Simulation summary

ωB97M-V//ωB97X-D3(BJ) run on the gas-phase ligand exchange SiH3N(CH3)2 + SiH(CH3)3 → SiH4 + Si(CH3)3(N(CH3)2) (remark: not checked against measurements) finished: activation enthalpy at 298 K relative to the separated reactants on the singlet surface = 111.5 kJ mol⁻¹
PW6B95-D3(BJ)//ωB97X-D3(BJ) run on gas-phase oxygen transfer Rh(C2H4)2(acac) + N2O → RhO(C2H4)2(acac) + N2, acac: acetylacetonate (remark: the same calculation in ωB97M-V missed its lab check on activation energies; a far lower saddle may exist) finished: ΔH‡(298 K) relative to separated reactants on the triplet surface = 187.2 kJ mol⁻¹
ωB97M-V//ωB97X-D3(BJ) run on gas-phase oxidative addition MoHCp(CO)2 + H2O → MoH2Cp(OH)(CO)2 (remark: this method missed its lab check on activation energies) finished: activation enthalpy at 298 K relative to the separated reactants on the singlet surface = 29.8 kJ mol⁻¹
r2SCAN-D4//ωB97X-D3(BJ) run on the gas-phase ligand exchange SiH(CH3)2(N(CH3)2) + BH3 → SiH2(CH3)(N(CH3)2) + BH2CH3 (remark: not checked against measurements) finished: activation enthalpy at 298 K relative to the separated reactants on the singlet surface = 23.0 kJ mol⁻¹
PW6B95-D3(BJ)//ωB97X-D3(BJ) run on the gas-phase abstraction Ga(CH3)3 + O → Ga(CH2)(CH3)2 + OH (remark: the same calculation in ωB97M-V missed its lab check on activation energies; the saddle lies below the separated products) finished: ΔH‡(298 K) relative to separated reactants on the triplet surface = -60.6 kJ mol⁻¹
ωB97M-V//ωB97X-D3(BJ) run on gas-phase oxidative addition Ir(hfac)(CO)2 + SiH2Cl2 → IrH(SiHCl2)(hfac)(CO)2, hfac: hexafluoroacetylacetonate (remark: this method missed its lab check on activation energies) finished: activation enthalpy at 298 K relative to the separated reactants on the singlet surface = 46.8 kJ mol⁻¹
PBE0-D3(BJ)//ωB97X-D3(BJ) (ωB97X-V for some structures) run on the gas-phase insertion RuOF4 + SiF2 → RuO(SiF3)F3 (remark: the same calculation in ωB97M-V missed its lab check on activation energies) finished: activation enthalpy at 298 K relative to the separated reactants on the singlet surface = -8.1 kJ mol⁻¹
PW6B95-D3(BJ)//ωB97X-D3(BJ) run on gas-phase protolysis SiH(N(CH3)2)3 + HBr → SiBr(N(CH3)2)3 + H2 (remark: the same calculation in ωB97M-V missed its lab check on activation energies) finished: activation enthalpy at 298 K relative to the separated reactants on the singlet surface = 84.4 kJ mol⁻¹
ωB97M-V//ωB97X-D3(BJ) run on gas-phase oxidative addition Ir(EtCp)(CO) + CH4 → IrH(EtCp)(CH3)(CO) (remark: this method missed its lab check on activation energies; strong spin-orbit coupling is left out) finished: ΔH‡(298 K) relative to separated reactants on the triplet surface = 144.0 kJ mol⁻¹
r2SCAN-D4//ωB97X-D3(BJ) run on gas-phase protolysis Nb((CH3)3CN)(N(CH3)2)3 + CH3OH → Nb((CH3)3CN)(N(CH3)2)2(CH3O) + HN(CH3)2 (remark: the same calculation in ωB97M-V missed its lab check on activation energies) finished: activation enthalpy at 298 K relative to the separated reactants on the singlet surface = -33.7 kJ mol⁻¹
PBE0-D3(BJ)//ωB97X-D3(BJ) run on gas-phase reaction HfF4 + HBr → HfBrF3 + HF (remark: the same calculation in ωB97M-V missed its lab check on activation energies; the saddle lies below the separated products) finished: activation enthalpy at 298 K relative to the separated reactants on the singlet surface = 6.6 kJ mol⁻¹
ωB97M-V//ωB97X-D3(BJ) run on the gas-phase protolysis SiH2I2 + CH3C(O)OH → SiHI2OC(CH3)(O) + H2 (remark: this method missed its lab check on activation energies) finished: activation enthalpy at 298 K relative to the separated reactants on the singlet surface = 75.5 kJ mol⁻¹
PBE0-D3(BJ)//ωB97X-D3(BJ) run on gas-phase reaction In(CH3)3 + CH3SH → In(CH3S)(CH3)2 + CH4 (remark: the same calculation in ωB97M-V missed its lab check on activation energies) finished: activation enthalpy at 298 K relative to the separated reactants on the singlet surface = 22.5 kJ mol⁻¹
PW6B95-D3(BJ)//ωB97X-D3(BJ) run on the gas-phase ligand exchange Mo(CH3)3Cl2 + Al(CH3)3 → Mo(CH3)4Cl + Al(CH3)2Cl (remark: not checked against measurements; a lower saddle may exist) finished: enthalpy barrier at 298 K with respect to the free reactants on the doublet potential energy surface = -19.4 kJ mol⁻¹
PW6B95-D3(BJ)//ωB97X-D3(BJ) run on gas-phase reaction Ga(C2H5)3 + HBr → Ga(C2H5)2Br + C2H6 (remark: the same calculation in ωB97M-V missed its lab check on activation energies) finished: activation enthalpy at 298 K relative to the separated reactants on the singlet surface = 0.4 kJ mol⁻¹
PBE0-D3(BJ)//ωB97X-D3(BJ) run on gas-phase ligand exchange between IrH3F3 and AlH3 to form IrH4F2 and AlH2F (remark: not checked against measurements; the saddle lies below the separated products; a species has a lower, rearranged form; strong spin-orbit coupling is left out; a species is a high-lying quartet, not what would really form) finished: H(TS) − H(separated reactants) at 298 K on the quartet path = -254.8 kJ mol⁻¹